Calculated properties

r2SCAN+rVV10 shifted to the HSE06 gap gives Sr2PuCl8 (C2/m) a calculated absorption edge offset above E$_{g}$ of 0.47 eV, an E$_{onset}$ (direct absorption, α = 10/μm) of 4.67 eV, an α$_{direct}$ at λ = 589 nm of 0.00 per μm and a maximum theoretical PV efficiency for a 0.5-micrometer-thick absorber (direct absorption only) of 7.1 %.